With r²SCAN, we obtain for the Ni(Co) defect in CoIrLaSi2 (I-4m2) (site fraction 1/5) an electronic DOS in a window of about ±0.4 eV centered on the Fermi energy of 0.530 states/eV per atom.
Calculations on SnCu2Tl2Se4 (110) (Fmm2) (8.0 Å thick film) with HSE06 yield a computed band gap Eg of 1.6 eV.
Calculations on the Hf(Zr) defect in GaNiZr (P-62m) (site fraction 1/9) with r²SCAN yield a cell length a of 6.846 Å, a unit cell dimension c of 3.438 Å, an avg. dopant–NN distance (11 neighbors) of 2.824 Å and a change in cell volume per atom of -0.278 %.
Calculations on the In(Mg)⁰ defect in In9Mg2Sr (P4/mmm) (24-atom simulation cell, with respect to the elemental phases) with LDA (remark: doubtful: it includes the strain energy of another functional's geometry) yield an energy of formation of 0.2 eV.
With r²SCAN, we obtain for Cr2Pd3Pt5 (Pm) (remark: not the ground state) a bulk modulus K of 208 GPa.
With vdW-DF2, we obtain for CuSc2Mg2 (I4/mmm) (remark: doubtful: the average over energy may be far from the value at the Fermi level itself, and can even change the other way) an electronic DOS in a window of about ±0.4 eV centered on the Fermi energy of 0.959 states/eV per atom.
Calculations on the V(Ba)⁰ defect (14-fold site) in Ba9Ge4O (C2/m) (28-atom simulation cell, with respect to the elemental phases) with SevenNet-0 (machine-learned potential) yield an energy of formation of 0.7 eV.
Calculations on a film with its surfaces parallel to the (101) planes of AuFe2Zr3 (approximately 9 Å thick, indexed in the ordered unit cell, with Co on the outermost Fe sites) with HSE06 yield an electronic DOS in a window of about ±0.2 eV centered on the Fermi energy of 0.540 states/eV per atom, a spin polarisation of the electronic states near the Fermi level of 9.76 % and a maximum spin magnetic moment on a single atom of 2.522 μB.
Calculations on H2V2O5 (C2/m) with PBEsol yield a heat of formation of -2.0 eV atom⁻¹.
With r²SCAN, we obtain for Mn4HfP2 (001) (P4_2/mnm) (9.0 Å thick film) an electronic DOS in a window of about ±0.2 eV centered on the Fermi energy of 0.736 states/eV per atom.
With r²SCAN, we obtain for NiTa8 (110) (I4/mmm) (20.2 Å thick film) an electronic DOS in a window of about ±0.2 eV centered on the Fermi energy of 0.974 states/eV per atom.
With PBEsol, we obtain for BaSrCdPBi (010) (Cmc2_1) (17.0 Å thick film) a γ_surf of 0.8 J/m².
Calculations on the (100) surface of Pd4Au4Ag (I4/mmm) (16.9 Å film) with r²SCAN yield an electronic DOS in a window of about ±0.2 eV centered on the Fermi energy of 0.625 states/eV per atom.
Calculations on a (10-10) film of YAgSn (about 8 Å thick) with LDA yield an electronic DOS in a window of about ±0.2 eV centered on the Fermi energy of 0.628 states/eV per atom.
Calculations on the (11-20) surface of HfTiNbN3 (P3m1) (7.7 Å film) with HSE06 yield an electronic DOS in a window of about ±0.2 eV centered on the Fermi energy of 0.285 states/eV per atom.
With HISS, we obtain for a (110) film of TiTa2Ru4Al (about 9 Å thick, with Ag for the outermost Al) a computed band gap Eg of 0.0 eV.
Calculations on Fe6Mn2Co (R-3) with PBEsol yield a polycrystalline longitudinal elastic wave velocity vl of 6.653 km s⁻¹, an aggregate shear-wave velocity VS of 3.590 km s⁻¹ and an elastic Debye temperature θD of 539.8 K.
With LDA, we obtain for the V(Ca)⁰ defect (8-fold site) in Cu2Ca3O4Br2 (I4/mmm) (33-atom simulation cell, with respect to the elemental phases) (remark: doubtful: it includes the strain energy of another functional's geometry) an energy of formation of 7.2 eV.
Calculations on Be substituting for Si in SiO2 (P6322) (1 in 12) with HSE06 (remark: doubtful: the cell's symmetry or starting geometry may have kept it from a lower structure) yield a substitution energy of 7.3 eV.
With r²SCAN, we obtain for the Rh(W) defect in tetragonal WCaO4 (with 25% rhodium) a net spin magnetization integrated over the cell of 1 μB and a maximum spin magnetic moment on a single atom of 0.377 μB.
Calculations on a neutral C interstitial in HfRhNi2 (P4/mmm) (32-atom cell) with r²SCAN+rVV10 yield an electronic DOS in a window of about ±0.4 eV centered on the Fermi energy of 0.569 states/eV per atom, a net spin magnetization integrated over the cell of 0.000 μB and a maximum spin magnetic moment on a single atom of 0.000 μB.
With r²SCAN, we obtain for Pt5Rh (100) (Cmmm) (3.9 Å thick film) (remark: doubtful) an electronic DOS in a window of about ±0.2 eV centered on the Fermi energy of 1.517 states/eV per atom.
Calculations on a film with its surfaces parallel to the (001) planes of InRh2Ta2 (approximately 8 Å thick, indexed in the ordered unit cell, with V on the outermost Ta sites) with rVV10 yield an electronic DOS in a window of about ±0.2 eV centered on the Fermi energy of 1.364 states/eV per atom, a spin polarisation of the electronic states near the Fermi level of 74.99 % and a maximum spin magnetic moment on a single atom of 1.901 μB.
Calculations on MoSr2O4 (Fmmm) with TM yield an electronic DOS in a window of about ±0.4 eV centered on the Fermi energy of 0.380 states/eV per atom.